Computed values

## Ti2AgCu [P4mm], (110) surface, 4.5 Å film
DFT (LDA) results
remark: doubtful: it includes the strain energy of another functional's geometry
specific surface energy: 1.98 J/m²

## GeSiC2 [P3m1], neutral C vacancy defect (VC) (next to 4 Ge), in-plane strain: -1% biaxial, plane: (0001), cell size: 32 atoms, μi = μi(pure element)
MACE-MPA-0 (machine-learned potential) results
defect formation enthalpy ΔHf: 1.09 eV

## Sr2Pd3Pt [R-3m]
r2SCAN+rVV10 results
remark: doubtful: it includes the strain energy of another functional's geometry
enthalpy of mixing ΔH_mix from the Fd-3m end members SrPt2 and SrPd2: -8.197 meV/atom

## MgAuCa6(100) surface [C2/m], 17.7 Å thin film
DFT (PBE) results
density of states N(E) averaged over approximately EF ± 0.2 eV: 1.012 states/eV per atom